Calculated properties

[PBEsol] polar o-phase (Pca21) ZrO₂ containing uncompensated O vacancies at a site concentration of 4.69%, Zr₃₂O₆₁ periodic cell, no epitaxial constraint, relaxed lattice (remark: not checked against measurements): bulk modulus K (VRH) = 192 GPa, Hill-averaged shear modulus = 99 GPa
[PBEsol ΔSCF on r2SCAN+rVV10 geometries] bare NiSi(010), in the setting Pnma, whose b is the shortest axis, surface Si atom (bonded to 4 Ni and Si, and to C of the adsorbate; 0.2 Å above the adsorbate-free surface's top heavy atom) beside reacted ZnMe2 (split into CH3Zn (on Ni and Si) and CH3 (on Si)), coverage 0.89 per nm² (remark: its lab check passed, but had no case like this; the thin slab distorts; the surface is metastable, as it has a lower form; other products may be lower): Fermi-referenced Si 2p3/2 XPS binding energy calibrated to a single measured peak = 99.56 eV, Si 2p3/2 core-level shift with respect to the substrate line = -0.20 eV
[r2SCAN+rVV10//rev-vdW-DF2] MoO2(acac)2 adsorbed on Mo(110) precovered with 24.0 B per nm², 1.75 nm² cell, acac: acetylacetonate (remark: the same calculation in rev-vdW-DF2 missed its lab check on clean surfaces; a ligand has nearly left the adsorbed molecule; the search may have missed a lower arrangement of the layer): adsorbate binding energy (negative = attractive) = -3.20 eV
[LDA] Ti-substituted HfO₂ (monoclinic, P21/c) with a Ti cation fraction of 6.25%, -1% biaxial strain relative to the polar phase's (111) plane, lowest-energy orientation for this phase, one Hf₃₀Ti₂O₆₄ SQS cell (remark: not checked against measurements; the monoclinic phase is strongly distorted): shortest cell edge in the pseudocubic setting = 4.979 Å, pseudocubic lattice parameter bpc, with apc ≤ bpc ≤ cpc = 5.092 Å, pseudocubic long-axis length = 5.301 Å
[HSE06] α-tellurium(IV) oxide [P4₁2₁2], molybdenum on the tellurium site (Mo_Te): shortest Mo–O separation, defect charge -2 = 1.89 Å, off-center displacement of Mo (charge state -2) = 0.24 Å
[ωB97M-V//r2SCAN+rVV10] non-crystalline SiO₂ with 4.1 surface OH groups per square nanometer, reaction aniline → NHPh* + H* (by N-H scission, opening one of the surface's Si-O bonds), simulation cell cross-section 1.45 nm² (remark: r2SCAN+rVV10 missed its lab check on barriers; one patch of a glass that a learned potential made; the slab has a lower form): activation energy from the adsorbed state = 1.78 eV, transition-state level, with the zero of energy at the separated reactants = 0.61 eV
[HSE06 on r2SCAN geometries] amorphous InZnO_x (In/Zn = 1/5), O atom (bonded to 1 In and 3 Zn; 3.23 Å from the defect) at an O vacancy (charge +2; the missing O was bonded to 4 Zn; nearest metals Zn at 1.9 Å, Zn at 2.0 Å, Zn at 2.1 Å, Zn at 2.5 Å and Zn at 2.9 Å) (remark: such values missed their lab check; a learned potential made the glass): ¹⁷O quadrupolar coupling constant C_Q = 1.07 MHz
[ωB97M-V/SMD//B3LYP-D4] aqueous-phase scission of the silicon–germanium bond in Si(GeH₃)(OH)₂-GeH₃ (a molecular model for SiGe) by the NH₂O⁻ ion, 1 M etchant, 3 more waters treated explicitly, associative channel (remark: this method missed its lab check; ωB97M-V's barriers for Ge and SiGe are far above those from measured etch rates): largest free energy barrier at 25 °C measured from the reactants or any preceding minimum = 38.1 kJ/mol, log10 k (Eyring, per bond, k in s⁻¹, 25 °C, 1 M etchant) = 6.1
[rev-vdW-DF2] reaction CH3OH* → CH3* + OH* on Ru(0001) precovered with 1.3 (EtCp) per nm², cell cross-section 1.59 nm^2 (remark: this method missed its lab check on clean surfaces' barriers; only an estimate, as no saddle converged; the clean surface's cell may differ in width): transition-state destabilisation relative to the clean surface, both energies referenced to the gas (positive = less stable) = -0.23 eV
[HISS] monoclinic HfO2 [P21/c], La on Hf's site next to interstitial H, net spin 1 μB at charge +1 and 0 μB at charge 0, in a metastable form at charge 0 (remark: such values missed their lab check): Franck–Condon energy EFC in final charge state +1, from the ground-state geometry of initial charge state 0 = 1.27 eV, HR factor, q = +1, starting at the q = 0 geometry = 39, effective phonon energy at charge +1, +1/0 configuration coordinate = 28 meV, Franck–Condon energy EFC in final charge state 0, from the ground-state geometry of initial charge state +1 = 1.72 eV, HR factor, q = 0, starting at the q = +1 geometry = 52, effective phonon energy at charge 0, +1/0 configuration coordinate = 30 meV
[PBE0-D3(BJ)//ωB97X-D3(BJ)] gaseous Ta(NH2), name: amidotantalum (remark: not checked against measurements; not a one-electron transition, so may not be a spectrum's first strong band): VIE = 6.81 eV
[ωB97M-V//r2SCAN+rVV10] AlN(0001), with NH2 on three in four of the top Al atoms and NH3 on the rest, carrying the product of Ru(tmm)(CO)3 → Ru(tmm)(CO)2* + CO, reaction Ru(tmm)(CO)2* + H2 → RuH(CO)2(tmm·H)* (and then RuC6H8O2 leaves to the gas), simulation cell cross-section 1.00 nm² (remark: not checked against measurements; the polar slab has an unscreened field; the precursor's own reaction is doubtful; the saddle may be that of another motion): activation energy from the adsorbed state = 0.87 eV, transition-state level, with the zero of energy at the separated reactants = 0.77 eV